DFT results

## F2 Li3 (#164)
DFT (PBE) results
ρ_calc: 1.83 g/cm^3
energy above the lowest-energy combination of other phases: 66 meV atom⁻¹
E_coh: 3.72 eV atom⁻¹
DOS at the Fermi level: 0.08 per eV per atom

## AuCdSb (F-43m)
r2SCAN meta-GGA results
room-temperature resistivity: 24 μΩ·cm

## Cd4 P2 Se1 (#137), gap: HSE06, wavelength: 589, thickness: 500
r²SCAN with independent particles and HSE06's gap, where absorption reaches 1 per μm results
E(α = 1 μm⁻¹): 0.79 eV

## Cs2KIrBr6 (Fm-3m), element: Cs
r²SCAN, harmonic results
r2SCAN frequency of the lowest optical mode at Γ (negative values denote imaginary frequencies): 11 cm^-1
ω_max(Γ) (r2SCAN, no LO-TO splitting): 217 cm^-1
lowest r2SCAN vibrational frequency among modes that double the unit cell (negative for an imaginary mode): 13 cm^-1
wavenumber of the largest imaginary mode at the r²SCAN level (written as negative, 0 if absent): 0 cm^-1
maximum phonon energy ħω_max (r²SCAN): 226 cm^-1
r²SCAN mean phonon frequency: 96 cm^-1